Calculated properties

Task: estimate the transition-state theory with Eckart tunneling on PBE0-D3(BJ)//ωB97X-D3(BJ) result for the vapor-phase conversion of RhCl(CO) and N2O to RhOCl(CO) and N2 via oxygen transfer (remark: the same calculation in ωB97M-V missed its lab check on rates).
Answer: base-10 logarithm of the limiting high-pressure rate constant k∞ in cm³ molecule⁻¹ s⁻¹ at 100 °C -25.0, base-10 logarithm of the limiting high-pressure rate constant k∞ in cm³ molecule⁻¹ s⁻¹ at 200 °C -22.3, base-10 logarithm of the limiting high-pressure rate constant k∞ in cm³ molecule⁻¹ s⁻¹ at 300 °C -20.6 and base-10 logarithm of the limiting high-pressure rate constant k∞ in cm³ molecule⁻¹ s⁻¹ at 400 °C -19.3

Q: What does transition-state theory on optB88-vdW//r2SCAN+rVV10 give for tetrakis(tert-butoxo)hafnium adsorbed on a full inhibitor layer of acetic acid (bound by AcOH + OH* → C2H3O2* + H2O; 6.7 per nm²), less one molecule per cell, on non-crystalline HfO2 with 6.7 surface OH groups per square nanometer (lateral cell area 1.19 nm², under 10 Pa of gas) (remark: not checked against measurements; crowded by its periodic images; one patch of a glass that a learned potential made; with estimated vibrations)?
A: The log10(θ) at adsorption-desorption equilibrium for the intact molecule, 250 °C, reactions ignored is -5.1.

Task: estimate the r2SCAN+rVV10//rev-vdW-DF2 result for the reaction CoH(tmeda)Cl* → Co(tmeda)Cl* + H* on Al/Co-terminated CoAl(110) (tmeda: tetramethylethylenediamine) (remark: the same calculation in rev-vdW-DF2 missed its lab check; the energy of spin polarization is rev-vdW-DF2's; the program warned about an electronic state; may be too high, as its change with spin is borrowed; the slab's lower magnetic state isn't used).
Answer: forward activation barrier from the adsorbed reactant 0.25 eV

Task: estimate the HSE06 on r2SCAN geometries result for an H atom (of a hydroxyl; nearest O at 1.000 and 1.69 Å; its O has Ga at 1.93 Å (which has 4 O), In at 2.13 Å (5 O)) at interstitial H (charge -1; as a hydroxyl; nearest metals Ga at 2.4 Å, In at 2.5 Å, Zn at 2.7 Å, In at 2.9 Å and In at 3.0 Å) in amorphous InGaZnO4 of low density (4.75 g/cm³) (remark: such values missed their lab check, which had only other elements; a learned potential made the glass; metals trap two of the electrons, and in HSE06 such forms are almost never as stable as charge +1).
Answer: ²H NMR quadrupolar coupling parameter C_Q 0.196 MHz and quadrupolar asymmetry 0.06

Task: estimate the r²SCAN result for Pt incorporated on the Ga sublattice (Pt(Ga)) in cubic gallium arsenide (q = -1) (remark: rough, as its electronic state depends on the k-points; sensitive to a small gap between the defect's levels).
Answer: harmonic platinum–arsenic stretch constant for the 3 closest arsenic atoms 7.2 eV/Å² and spring constant along the line from platinum to the 4th closest arsenic atom 6.5 eV/Å²

Q: What does optB88-vdW//r2SCAN+rVV10 give for the reaction HfCp(NMe2)3 → Hf(C5H5)(NMe2)2* + NMe2* (HfCp(NMe2)3 = (cyclopentadienyl)tris(dimethylamido)hafnium) at a full inhibitor layer of 1,3-dimethylimidazol-2-ylidene (bound by IMe → C5H7N2* + ½ H2; 3.4 per nm²), less one molecule per cell, on clean Cu(111) surface (A = 1.48 nm² per cell) (remark: not checked against measurements; the inhibitors move aside, over an unknown barrier)?
A: The apparent barrier (transition state vs. separated reactants) is 1.85 eV, the energy barrier with respect to the adsorbed state is 2.97 eV, the change in transition-state energy on inhibition, inhibited minus uninhibited, most favourable site on each surface is 2.25 eV and the energy of the adsorbed products relative to the separated reactants is 1.35 eV.

Q: What does r2SCAN on PBEsol geometries give for C randomly substituted for Si in WSi2 (tungsten disilicide) (I4/mmm) (5% of Si sites, equivalent to 3.2 per 100 total lattice sites) (remark: many defects may have changed form on relaxing)?
A: The density of states at the Fermi level is 0.12 states/(eV atom).

Q: What does r²SCAN give for an O atom (bonded to 2 In, 1 Ga and 1 Zn; 2.76 Å from the defect) at interstitial H (charge -1; as H on metal; nearest metals In at 1.8 Å, In at 2.3 Å, Zn at 2.4 Å, Zn at 3.0 Å and Zn at 3.1 Å) in non-crystalline In–Ga–Zn oxide with [In]:[Ga]:[Zn] = 2:1:1 (remark: not checked against measurements; a learned potential made the glass; usually not the lowest form at this charge; without the cell's charged background, about 0.2 eV higher per unit of positive charge; with the core hole its sign may differ)?
A: The initial-state ΔBE(O 1s) vs. the O mean in the defect-free film is 0.12 eV and the O 1s binding energy shift without final-state effects, relative to the same atom in the absence of the defect is -0.27 eV.

Q: What does ωB97M-V//r2SCAN+rVV10 give for the etch step (*Si)3SiH + F2(g) → (*Si)3SiF + HF(g) (F2 replacing H) on Si(111) with every top Si atom bearing a single H (surface area of 1.15 nm² per cell) (remark: not checked against measurements)?
A: The E_rxn, isolated reactants to isolated products is -6.72 eV, the reaction energy before product desorption, relative to the separated reactants is -6.83 eV and the ΔE_des of the gaseous product is 0.11 eV.

Q: What does HSE06 on r2SCAN+rVV10 geometries give for a free-standing (101) film of 6 cation layers cut from polar orthorhombic (Pca21) Hf0.5Zr0.5O2 (polar axis c, Hf and Zr in alternate planes, bare) (remark: not checked against measurements; the k-mesh can miss a band edge)?
A: The IP of the P+ surface is 6.63 eV, the ionization potential of the negatively polarized surface is 7.60 eV, the electron affinity of the positive polar surface is 1.87 eV, the electron affinity (negative polarization face) is 2.85 eV and the theoretical band gap Eg (counting any surface states) is 4.76 eV.

Q: What does scalar-relativistic Hartree-Fock give for an isolated neutral Br–Zr atom pair (lowest electronic state found, head-on collision, vs. center-of-mass energy) (remark: not checked against measurements)?
A: The r_min at 1 eV is 1.962 Å, the r_min at 3 eV is 1.879 Å, the r_min at 10 eV is 1.701 Å, the r_min at 30 eV is 1.464 Å, the r_min at 100 eV is 1.158 Å and the r_min at 300 eV is 0.882 Å.

Q: What does B2GP-PLYP-D3(BJ)//ωB97X-D3(BJ) give for gaseous VCl3(SMe)⁺ (singlet, cation of: trichloro(methanethiolato)vanadium)?
A: The Eel(S = 1) − Eel(S = 0) is 1.58 eV.

Q: What does PBE0-D3(BJ)//ωB97X-D3(BJ) give for the gas-phase reaction HfCpCl3 + SiH3OSiOSiH3 → Hf(SiCl(OSiH3)2)CpCl2 (second reactant: a molecular model of a twofold Si, which is a silylene; surface modeled: silica) (remark: not checked against measurements; another of the model's groups binds in the highest saddle, which may lie too low)?
A: The H(TS) − ΣH(isolated starting reactants) at 298 K for step 2 of 2 on the singlet path is -70.3 kJ/mol.

Task: estimate the ωB97M(2)//PBE0-D3(BJ) result for the gas-phase reaction TaO(NMe2)3 → TaO(NMe2)2 + NMe2 (remark: not checked against measurements).
Answer: BDE at 298 K 387.3 kJ/mol

Q: What does ωB97M-V//ωB97X-D3(BJ) give for anion dissociation (IrI(CO)2⁻ → Ir(CO)2⁻ + I, gas phase) (remark: not checked against measurements)?
A: The D(0 K) is 3.17 eV.

Q: What does transition-state theory on rev-vdW-DF2//r2SCAN+rVV10 (no better than guessing on published processes) give for the initial uptake of MoCl5 after the inhibitor trimethoxy(propyl)silane (100 Pa; a full layer wherever it stays) on Cu2O(100) at a bridging OH coverage of 5.6 nm⁻² (a proxy for the native oxide on Cu) versus amorphous SiO2 at a surface OH coverage of 4.1 nm⁻² (under 10 Pa of precursor) (remark: this method missed its lab check on sticking probabilities; first steps on ideal surfaces, not a film's selectivity; one patch of a glass that a learned potential made; the slab has a lower form; this approach missed its lab check on selectivity; uptake on SiO2 may be too low; uptake on oxidised Cu may be too high)?
A: The log10 of the uptake rate ratio, surface-oxidized Cu versus SiO2, 250 °C is 2.0, the log10 of the uptake rate ratio, surface-oxidized Cu versus SiO2, 400 °C is 2.5 and the log10 of the uptake rate ratio, surface-oxidized Cu versus SiO2, 550 °C is 2.8.

Task: estimate the transition-state theory on rev-vdW-DF2//r2SCAN+rVV10 result for the reaction O-[C4H12NSi]* + Hf(NMe2)4 → O-Hf(NMe2)3* + [C4H12NSi]NMe2 (Hf(NMe2)4 = tetrakis(dimethylamido)hafnium) at a full inhibitor layer of bis(dimethylamino)dimethylsilane (bound by SiMe2(NMe2)2 + H* → SiC4H12N* + C2H7N; 1.8 per nm²) on non-crystalline Al2O3 with 7.2 surface OH groups per square nanometer (lateral cell area 1.11 nm², under 10 Pa of gas) (remark: not checked against measurements; from a constrained structure, not a true saddle; one patch of a glass that a learned potential made; the slab has a lower form; with estimated vibrations).
Answer: log10(net TOF / s⁻¹) at 150 °C, without competing reactions -28.6, log10(net TOF / s⁻¹) at 250 °C, without competing reactions -24.5 and log10(net TOF / s⁻¹) at 350 °C, without competing reactions -21.7

Task: estimate the r2SCAN on r2SCAN+rVV10 geometries result for an N atom (in C4H15HfN4; bonded to 2 H and N; accepting an H bond from N) of the adsorbed product of the step N-Hf(NMe2)3* + N2H4 → N-Hf(NMe2)2(NHNH2)* + HNMe2 (earlier: Hf(NMe2)4 binds at N-H and loses NMe2 as HNMe2) on β-Si3N4(0001) with 6.0 NH2 and 6.0 NH per nm² (coverage 0.67 per nm²) (remark: the product may have lower forms).
Answer: Bader charge on N in the ground state -0.80 e, QTAIM charge of N in the presence of the core hole, including the hole's charge -0.94 e and Bader electrons gained by the adsorbate upon core-hole creation (overestimates the charge transfer) 0.15

Task: estimate the harmonic transition-state theory on r2SCAN+rVV10//rev-vdW-DF2 result for the elementary step CCC* + * → C2* + C* on Mo(111) (remark: the same calculation in rev-vdW-DF2 missed its lab check on barriers).
Answer: log10 of the forward rate constant in s⁻¹ at 200 °C 5.0, log10 of the forward rate constant in s⁻¹ at 300 °C 6.4, log10 of the forward rate constant in s⁻¹ at 400 °C 7.4 and log10(k_rev/s⁻¹) at 300 °C, per site at unit coverages -3.8

Q: What does scalar-relativistic ωB97M-V give for an isolated neutral H–Zr atom pair (lowest electronic state found, head-on collision, vs. center-of-mass energy) (remark: not checked against measurements)?
A: The r_min at 1000 eV is 0.1811 Å and the r_min at 3000 eV is 0.0960 Å.

Task: estimate the harmonic transition-state theory on rev-vdW-DF2 result for the reaction Ti(N(CH3)2)2Cl2* → Ti(CH3NCH2)(N(CH3)2)Cl2* + H* on Al-terminated Al3Ti(110) (remark: this method missed its lab check on barriers).
Answer: log10 of the forward rate constant in s⁻¹ at 200 °C -2.1, log10 of the forward rate constant in s⁻¹ at 300 °C 0.6, log10 of the forward rate constant in s⁻¹ at 400 °C 2.4, log10(k_rev/s⁻¹) at 300 °C, per site at unit coverages 3.7 and log10 of the reaction probability per incident gas molecule at 300 °C -2.7

Task: estimate the r²SCAN result for a Zn atom (bonded to 4 O; 3.74 Å from the defect) at an O vacancy (charge +2; the missing O was bonded to 2 Ga and 2 Zn; nearest metals Zn at 1.6 Å, Zn at 2.1 Å, Ga at 2.4 Å, Ga at 2.9 Å and Zn at 3.1 Å) in amorphous Ga-Zn oxide (Ga:Zn = 1:2) (remark: such values missed their lab check; a learned potential made the glass; includes a lasting rearrangement of the glass).
Answer: QCC C_Q for Zn-67 23.7 MHz and quadrupolar asymmetry 0.51

Q: What does ωB97X-D3(BJ) give for an intermediate of the gas-phase abstraction RuCl2(CO)3 + H → RuCl(CO)3 + HCl (doublet, with both the old and the new bonds, off the path)?
A: The relative entropy at 298 K and 1 bar (vs. separated reactants) is -84.4 J/(mol K), the Cl–H bond length (additional bond between the reactants) is 2.00 Å, the Mayer bond order of the additional Cl–H bond between the two reactants is 0.17, the Hirshfeld fragment charge (first reactant) is -0.11 e and the spin density summed over the first reactant's atoms is 1.00.

Q: What does optB88-vdW//rev-vdW-DF2 give for the reaction SiCl2SiCl3* → SiCl3* + SiCl2* on Si-terminated C54-TiSi2(111) (remark: the same calculation in rev-vdW-DF2 missed its lab check)?
A: The forward activation barrier from the adsorbed reactant is 0.57 eV.

Q: What does r2SCAN+rVV10 give for the reaction P-O + H2O → P-OH + H-O of one molecule with one P-O bond in P-doped amorphous SiO2 (PSG) with eight Si atoms for every P atom (simulation cell Si32P4O74) (at one 1.58 Å bond picked for a low transition state and for a low product, with the attacked P bonded to 4 O, and the leaving O to 1 P and 1 Si at an angle of 147° to the bond, with the molecule beside it, before it reacts) (remark: the glass is a bond-switching model)?
A: The P···O separation of the attacked centre and the leaving atom is 1.57 Å, the d(P–O) between the attacked atom and the O from the molecule is 3.23 Å, the O–H distance (O from the molecule, H the transferred atom) is 0.98 Å and the O(leaving)–H(transferred) distance is 2.85 Å.

Q: What does r2SCAN+rVV10 with PBEsol's Born charges and ε∞ give for anatase TiO2 with 1 Zn for Ti and 2 interstitial H in 8 formula units (lowest arrangement found, stress-free, space group P1, the ideal anatase cell's axes a ≤ b, single domain at 0 K and fixed strain) (remark: this method missed its lab check; the cell is polar, so this may be a frozen ferroelectric's response)?
A: The ΔD/(ε0 ΔE) along a between E = ±1 MV/cm is 66.2, the induced dipole moment per unit volume along a at 1 MV/cm (stiffer bias polarity) is 5.53 μC/cm², the energy stored per unit volume at 1 MV/cm along a, in the less easily polarised sense is 2.56 J/cm³, the a-axis polarisation induced by a field of 1 MV/cm in the more polarisable sense is 6.02 μC/cm² and the energy storage density (ESD) at 1 MV/cm in the softer of the ±a directions is 2.83 J/cm³.

Task: estimate the HSE06 ΔSCF on r2SCAN+rVV10 geometries result for a surface C atom (bonded to 3 H, and to N of the adsorbate; 0.4 Å below the adsorbate-free surface's top heavy atom) beside reacted N2O (turned into CH3N2O (with CH3 from the slab, on Si)) on α-cristobalite SiO2(101) surface with 2.4 OSi(CH3)3 and 2.4 OH groups per nm² (areal coverage of 0.61 per square nanometer) (remark: its lab check passed, but had no case like this; one of several forms of this termination; other products may be lower).
Answer: C 1s binding energy (referenced to the vacuum level of the adsorbate-free surface, calibrated to one measured line) 290.77 eV

Q: What does r2SCAN+rVV10 give for HCOOH adsorbed on the bare (111) facet of Rh (undissociated, 1.01 molecules/nm²) (remark: at best metastable, as a reacted form is lower in r2SCAN+rVV10)?
A: The shortest adsorbate–surface O–Rh distance is 2.13 Å, the largest C-O bond length change upon adsorption is -0.044 Å, the largest O-H bond length change upon adsorption is 0.041 Å and the largest C-H bond length change upon adsorption is -0.005 Å.

Q: What does rev-vdW-DF2 give for Pt4 cluster adsorbed on monolayer WS2 (lowest-lying isomer found, unreacted with the support) (remark: the same calculation in r2SCAN+rVV10 missed its lab check; the program warned about an electronic state)?
A: The energy released per atom on forming the adsorbed cluster from free gas-phase atoms (positive if exothermic) is 3.86 eV.

Task: estimate the LAK on r2SCAN geometries result for InP (F-43m) with Bi replacing 3.12% of the P atoms (6.1×10²⁰ cm⁻³) (regular array of uncharged dopant atoms, r2SCAN+rVV10-optimized cell of the undoped host, spin-orbit effects omitted) (remark: the same calculation in HSE06 missed its lab check).
Answer: theoretical change in the gap between the host-like VBM and CBM on doping -0.143 eV

Task: estimate the LDA result for Ce-doped monoclinic Hf0.25Zr0.75O2 (P21/c) with 3.12% of cation sites substituted (no applied stress, one SQS realization with cell contents Zr24Hf7CeO64).
Answer: mean static k value at fixed strain 19.4, minimum principal value of the static relative permittivity tensor at fixed strain 16.0, middle principal static relative permittivity at fixed strain 20.2 and ε_max^S (static, largest principal value) 22.2

Q: What does LDA give for TiO2 (anatase, 8 f.u. cell, 1 Zr in place of Ti) ((101) film at +2% biaxial strain, space group P1, the ideal anatase cell's axes) (remark: not checked against measurements; the cell is polar, so this may be a frozen ferroelectric's response; includes local shifts around the defects)?
A: The point-charge polarization with formal ionic charges is 1.6 μC/cm².